compound  symmetry  system  functional  remark  result
amorphous Ga-Zn oxide (Ga:Zn = 1:1)  -  O atom (bonded to 2 Ga and 1 Zn; 2.61 Å from the defect) at interstitial H (charge -1; as H on metal; nearest metals Zn at 1.6 Å, Ga at 2.6 Å, Zn at 2.6 Å, Zn at 3.0 Å and Ga at 3.1 Å)  LAK on r2SCAN geometries  such values missed their lab check; a learned potential made the glass; usually not the lowest form at this charge  C_Q(¹⁷O) -4.91 MHz
decomposition of adsorbed SiIOC(CH3)(CHC(CH3)(O)) to adsorbed acetylacetonate and adsorbed SiI on the silicon-terminated (011) surface of PtSi (indexed with b < a < c)  -  acac: acetylacetonate  rev-vdW-DF2  a much lower path may exist  breaking O-Si bond distance at the TS 2.71 Å; magnitude of the TS imaginary frequency with the slab atoms held fixed 84 cm⁻¹; net Bader charge of the adsorbate at the transition state -0.57 e; ΔZPE‡ (forward) -0.08 eV
CaRh6As4  P-6m2  r2SCAN-relaxed structure  HSE06 + Boltzmann transport with a constant mean free path  not checked against measurements  three-axis-averaged transverse orbital Δρ/ρ(0) at Bℓ = 100 T nm (ℓ the mean free path) 1.5 %; three-axis-averaged transverse orbital Δρ/ρ(0) at Bℓ = 1000 T nm (ℓ the mean free path) 47 %; orbital magnetoresistance with field parallel to current (average of three axes, B times mean free path = 100 T nm) 0.94 %; orbital magnetoresistance with field parallel to current (average of three axes, B times mean free path = 1000 T nm) 19 %
ordered Hf0.5Zr0.5O2  Pc  H_{i}–C_{O} pair, polar orthorhombic phase, Hf and Zr in alternate (001) planes, charge +1, at a 3-fold site of O, C1 symmetry, local vibrational mode: the 3rd highest of 4, a bend or wag of H across its bond to C  r²SCAN  the structure may be metastable in r2SCAN  mode kinetic energy fraction on the defect H 0.51; mode kinetic energy fraction on the defect C 0.43
Ge-Sn bond breaking by OH⁻(aq) in GeSn modeled as a GeF3-SnH3 cluster  -  3 additional explicit H₂O, etchant at 1 mol L⁻¹, associative reaction path  ωB97M-V/SMD//B3LYP-D4  this method missed its lab check; no saddle was found, so a constrained structure stands in for it  Gibbs free energy of the first transition state (Ge-O bond formation and H transfer) relative to the separated reactants at 25 °C 38.9 kJ/mol
bare tungsten(110)  -  reaction Hf(MeCp)2Me(OMe) → C14H19HfO* + H* (by C-H scission; Hf(MeCp)2Me(OMe) = methoxo(methyl)bis(methylcyclopentadienyl)hafnium) at a full inhibitor layer of acetylacetone (enol) (bound by Hacac → C5H7O2* + ½ H2; 2.7 per nm²), cell footprint 1.48 nm²  rev-vdW-DF2//r2SCAN+rVV10  not checked against measurements  reaction energy from the separated reactants to the adsorbed products 0.38 eV
amorphous InGaZnO4 of low density (5.53 g/cm³)  -  In atom (bonded to 5 O; to 6 O without the defect; 2.62 Å from the defect) at an O vacancy (charge +2; the missing O was bonded to 2 In and 2 Ga; nearest metals In at 2.3 Å, Ga at 2.5 Å, In at 2.6 Å, Ga at 3.0 Å and Ga at 3.3 Å)  r²SCAN  such values missed their lab check, which had only other elements; a learned potential made the glass  ¹¹⁵In NQCC (C_Q) 144 MHz; EFG asymmetry parameter η 0.36
beta-Si3N4  P63/m  vacancy on N's site, 2c (on the threefold axis) N site, charge +1, no free-carrier scattering, 1e20 defects/cm³, averaged over directions  HSE06 (partly with r2SCAN force constants) + T-matrix and Boltzmann transport  the same calculation in r2SCAN missed its lab check on dopants that give free carriers; the defect's scattering is probably a little low; this method makes the pure crystal's conductivity far too high; a lower structure may have been missed; this charge state may not be the stable one  lattice thermal conductivity at 300 K with a boundary scattering length of 20 nm 18.9 W/(m K); lattice thermal conductivity at 300 K with a boundary scattering length of 100 nm 38.1 W/(m K); lattice thermal conductivity at 300 K with a boundary scattering length of 1000 nm 68.0 W/(m K)
bare ruthenium(0001)  -  reaction Hf(MeCp)2Me(OMe) → Hf(MeCp)2(OMe)* + Me* (Hf(MeCp)2Me(OMe) = methoxo(methyl)bis(methylcyclopentadienyl)hafnium) at a full inhibitor layer of 3-hexyne (bound by hexyne → C6H9* + ½ H2; 3.2 per nm²), 10 Pa gas pressure, 1.57 nm² cell  transition-state theory on optB88-vdW//r2SCAN+rVV10  not checked against measurements; a product has no bond to the surface, and might desorb; an unconfirmed saddle; the product can fall back, so it assumes a further step that takes 1 s; with estimated vibrations  log10 of the net turnover frequency in s⁻¹ at 150 °C, neglecting competing reactions -23.1; log10 of the net turnover frequency in s⁻¹ at 250 °C, neglecting competing reactions -19.8; log10 of the net turnover frequency in s⁻¹ at 350 °C, neglecting competing reactions -19.0
cleavage of the WBr2–Cl bond in gas-phase WClBr2  -  -  PBE0-D3(BJ)//ωB97X-D3(BJ)  not checked against measurements  ΔE_diss(0 K) 4.42 eV
hydrolysis of the Ge–O bond of Ge(OH)3-OSiH3 (a cluster model of SiGe oxide) in aqueous solution  -  in neat water with 3 additional explicit waters, associative route  ωB97M-V/C-PCM//B3LYP-D4  this method missed its lab check; the change with temperature is unreliable  log10 of the per-bond transition state theory rate in s⁻¹ at 80 °C in pure H2O 3.0; log10 of the per-bond transition state theory rate in s⁻¹ at 160 °C in pure H2O 2.9
reaction Ti(C6H6)2(g) + 3/2 [AlI3]2(g) + 9/2 H2(g) → Al3Ti(s) + 2 C6H6(g) + 9 HI(g)  -  -  ωB97M(2) with measured sublimation enthalpies and rev-vdW-DF2's formation energy of the solid  the same calculation in ωB97M-V missed its lab check  ΔH_rxn(298 K) 8.61 eV
clean (111) surface of copper  -  surface Cu atom (bonded to 9 Cu, and to N of the adsorbate; 0.1 Å above the adsorbate-free surface's top heavy atom; one of 3 alike) beside reacted FNO (split into F (on Cu) and NO (on Cu)), coverage 1.14 × 10¹⁴ cm⁻²  PBEsol ΔSCF on r2SCAN+rVV10 geometries  its lab check passed, but had no case like this; other products may be lower  binding energy E_b of the copper 2p3/2 level with respect to the Fermi energy after calibration to one experimental line 932.86 eV; binding energy offset of the copper 2p3/2 photoemission peak from the substrate's own peak 0.05 eV
CaPdPb  P-62m  r2SCAN structure  HSE  -  ballistic conductance per unit area across the (0001) plane 0.379 ×10¹⁵ S/m²; ballistic conductance per unit area across the (10-10) plane 0.314 ×10¹⁵ S/m²; ballistic conductance per unit area across the (11-20) plane 0.318 ×10¹⁵ S/m²; ballistic conductance per unit area across the (10-11) plane 0.393 ×10¹⁵ S/m²
CF4 adsorbate on hydroxylated hexagonal wurtzite ZnO(10-10) with surface densities of 3.0 nm⁻² terminal OH, 3.0 nm⁻² bridging OH and 3.0 nm⁻² H2O  -  molecularly adsorbed at 0.75 per nm²  ωB97M-V//r2SCAN+rVV10  not checked against measurements  energy of adsorption, negative when adsorption is favorable -0.28 eV
gaseous RuCl3(NH2)  -  name: amidotrichlororuthenium  CCSD(T)//ωB97X-D3(BJ)  not checked against measurements  vertical ionization potential 8.96 eV; adiabatic ionisation potential (AIP) 8.90 eV; vertical electron affinity (VEA) 2.14 eV
Ga-P bond breaking by OH⁻(aq) in GaP modeled as a Ga(OH)2(H2O)-PH2 cluster  -  hydrolysis reaction, 3 additional explicit waters, etchant concentration 1 mol/L  DLPNO-CCSD(T)/CBS//B3LYP-D4 plus ωB97M-V/SMD solvation  this method missed its lab check; includes the metal's uptake of water; the metal may hold too few waters  Gibbs free energy of association of the separated reactants into the reactant complex at 25 °C -52.1 kJ/mol; free energy of TS1 (forming Ga-O, breaking Ga-P) relative to isolated reactants at 25 °C 42.9 kJ/mol; Gibbs energy of the intermediate relative to the separated reactants (with the bond broken and no new group other than water on the metal, 25 °C) 23.0 kJ/mol; product-complex free energy at 25 °C, referenced to the free reactants -62.0 kJ/mol
Zn solute atom in the [001]-tilt Σ5 (310) symmetric grain boundary of bcc Mo  -  solute swapped for a Mo atom 1.2 Å from the plane of the boundary, one per 0.78 nm² of boundary area  r²SCAN  this method missed its lab check  E_seg vs. substitutional solute in bulk Mo (E_seg < 0: segregation favored) -0.36 eV
an O vacancy near the interface of amorphous Al2O3 on amorphous SiO2  -  5.2 Å into the amorphous Al2O3 from interface 1, at a site bonded to 4 Al  HISS  one site in one model; not converged with the cell's size; the same calculation in HSE06 missed its lab check  effective correlation energy U for defect charge q = -1 -0.55 eV
a (100) superlattice of rutile TiO2 and HfO2  -  3 and 3 cation planes in turn, stress-free, space group P2, the ideal rutile cell's axes  r2SCAN+rVV10  not checked against measurements; undoped rutile TiO2 comes out much too soft  avg. Ti polar shift ∥ a 0.000 Å; mean Ti polar displacement ⟨u_b⟩ 0.000 Å; average polar displacement of Ti along c 0.199 Å
amorphous TiO2 with 4.1 OH per nm²  -  reaction MoCl5 → MoCl4* + Cl* (with one of the surface's O pulled off it and onto the Mo), 1.46 nm² cell  HSE06-D3(BJ)//r2SCAN+rVV10  not checked against measurements; one patch of a glass that a learned potential made; other bonds change too  reaction energy from the separated reactants to the adsorbed products -2.42 eV
PtPb4  P4/nbm  r2SCAN-relaxed structure  HSE  -  product of bulk resistivity and electron mean free path for current along a, with constant mean free path 15.9 ×10⁻¹⁶ Ω m²; ρ₀λ product along c (constant mean free path approximation) 14.2 ×10⁻¹⁶ Ω m²; product of bulk resistivity and electron mean free path ρ_0λ (constant λ, conductivity averaged over directions) 15.3 ×10⁻¹⁶ Ω m²
amorphous In-Ga-Zn oxide (In:Ga:Zn = 2:1:2)  -  In atom (bonded to 5 O; to 6 O without the defect; 2.45 Å from the defect) at an O vacancy (charge 0; the missing O was bonded to 2 In and 2 Zn; nearest metals Zn at 1.8 Å, In at 1.9 Å, Zn at 2.2 Å, In at 2.5 Å and In at 2.9 Å)  r²SCAN  not checked against measurements; a learned potential made the glass; it may ionize in a larger cell; with the core hole its sign may differ  In 1s binding energy shift in the initial-state approximation, relative to the In mean in the pristine film 0.20 eV; ΔE_B(In 1s, initial state) with respect to the same site in the defect-free cell 0.49 eV
a-InGaO (In:Ga = 3:1)  -  In atom (with a share of the trapped electrons; neighbours O at 2.08, 2.12, 2.27 and 2.29 Å; nearest metal In at 3.04 Å; 1.71 Å from the defect) at an O vacancy (charge 0; the missing O was bonded to 3 In; nearest metals In at 1.7 Å, In at 2.0 Å, In at 2.1 Å, In at 3.7 Å and In at 3.7 Å)  LAK ΔSCF on r2SCAN geometries  not checked against measurements; a learned potential made the glass; the structure isn't a minimum in HSE06; it may ionize in a larger cell  indium 3d core-level binding energy minus its mean value in the film without defects -0.51 eV